Calculated properties

O vacancy with added H near the amorphous Al2O3/amorphous InGaZnO4 interface, 1.6 Å into the amorphous InGaZnO4 from interface 2 by r2SCAN meta-GGA (remark: one site in one model; the passivant doesn't stay bonded at the defect; its depth differs with its charge; this method missed its lab check) -> bond length O-H (q = +3) 0.984 angstrom, harmonic O-H stretching-mode wavenumber (q = +3) 3367 1/cm, anharmonic O–H stretching frequency, charge state +3 3093 1/cm, harmonic O–²H stretching frequency, charge state +3 2451 1/cm, anharmonic O-D stretching frequency, charge state +3 2307 1/cm